First-principles data

r²SCAN+rVV10 gives the tetragonal Zr₅Te₄(110)/orthorhombic NaMgF₃(101) interface a shortest interatomic distance across the interface of 2.33 angstrom and an interface dipole of 1.92 eV.
r²SCAN+rVV10 predicts that the cubic NdCd(111)/trigonal TiS₂(0001) interface has a shortest interatomic distance across the interface of 2.67 angstrom and an interface dipole of -3.47 eV.
r²SCAN+rVV10 gives the cubic YRh₂(111)/hexagonal SrAgP(101̄0) interface a shortest interatomic distance across the interface of 2.31 angstrom and an interface dipole of -0.244 eV.
r²SCAN+rVV10 predicts that Im-3m Nb(110) on P4mm BaTiO3(110) has a shortest interatomic distance across the interface of 2.09 angstrom and an interface dipole of 1.07 eV.
r²SCAN+rVV10 predicts that the cubic Nb₃Sn(100)/cubic CsCl(110) interface has a shortest interatomic distance across the interface of 2.56 angstrom and an interface dipole of 1.75 eV.
r²SCAN+rVV10 gives the orthorhombic K₂PtS₂(011)/cubic Si(111) interface, coincidence cell 2 a shortest interatomic distance across the interface of 2.29 angstrom.
r²SCAN+rVV10 predicts that the hexagonal YCu₅(101̄0)/tetragonal Sr₄P₂O(001) interface, coincidence cell 4 has a shortest interatomic distance across the interface of 2.29 angstrom and an interface dipole of 2.02 eV.
r²SCAN+rVV10 predicts that the cubic ZrIr₃(100)/cubic MgSe(100) interface, coincidence cell 2 has a shortest interatomic distance across the interface of 2.55 angstrom and an interface dipole of 1.61 eV.
r²SCAN+rVV10 gives I-42d ZnSnAs2(100) on F-43m AlP(100) a shortest interatomic distance across the interface of 2.33 angstrom and an interface dipole of -1.01 eV.
r²SCAN+rVV10 predicts that the cubic Cu(100)/monoclinic Sb₂AsS₂(201̄) interface has a shortest interatomic distance across the interface of 2.45 angstrom and an interface dipole of 0.320 eV.
r²SCAN+rVV10 predicts that the cubic ErSb(100)/tetragonal InGaAs₂(100) [zincblende (110)] interface has a shortest interatomic distance across the interface of 2.67 angstrom and an interface dipole of -0.349 eV.
r²SCAN+rVV10 gives the cubic Au(110)/tetragonal CuGaTe₂(110) interface a shortest interatomic distance across the interface of 2.60 angstrom and an interface dipole of 0.271 eV.
r²SCAN+rVV10 predicts that the cubic Pd(100)/orthorhombic Bi₂TeO₅(100) interface has a shortest interatomic distance across the interface of 2.09 angstrom and an interface dipole of 0.667 eV.
r²SCAN+rVV10 gives the hexagonal Tm(101̄0)/cubic GaAs(110) interface a shortest interatomic distance across the interface of 2.67 angstrom and an interface dipole of -0.975 eV.
r²SCAN+rVV10 predicts that the cubic Ag(111)/orthorhombic Si₂N₂O(100) interface, coincidence cell 3 has a shortest interatomic distance across the interface of 2.24 angstrom and an interface dipole of -1.06 eV.
r²SCAN+rVV10 gives the cubic LaPt₂(111)/hexagonal InGaO₃(0001) interface a shortest interatomic distance across the interface of 2.26 angstrom and an interface dipole of -1.48 eV.
r²SCAN+rVV10 gives Fm-3m ScB12(100) on I-4 ZnAl2Te4(100) a shortest interatomic distance across the interface of 2.07 angstrom and an interface dipole of -0.219 eV.
r²SCAN+rVV10 predicts that P21/m TaSe3(001) on I-43d Sc4C3(110) has a shortest interatomic distance across the interface of 2.63 angstrom and an interface dipole of 2.58 eV.
r²SCAN+rVV10 predicts that the hexagonal NiSb(101̄1)/cubic ErNiSb(110) interface has a shortest interatomic distance across the interface of 2.30 angstrom and an interface dipole of 0.652 eV.
r²SCAN+rVV10 gives P4/mmm MnGa(101) on C2/c CaAl4O7(100) a shortest interatomic distance across the interface of 2.03 angstrom and an interface dipole of 1.68 eV.
r²SCAN+rVV10 predicts that the tetragonal SrGa₄(101)/rhombohedral GeSb₂Te₄(0001) interface has a shortest interatomic distance across the interface of 2.68 angstrom and an interface dipole of -2.16 eV.
r²SCAN+rVV10 predicts that the cubic YMg(110)/cubic Y₂O₃(110) interface has a shortest interatomic distance across the interface of 2.16 angstrom and an interface dipole of 2.61 eV.
r²SCAN+rVV10 predicts that Fm-3m Ac(100) on R-3m NaLuS2(10-14) has a shortest interatomic distance across the interface of 3.02 angstrom and an interface dipole of -0.181 eV.
r²SCAN+rVV10 predicts that the cubic Mo₃Ge(100)/tetragonal Ba₂ZrS₄(001) interface has a shortest interatomic distance across the interface of 2.56 angstrom and an interface dipole of 1.73 eV.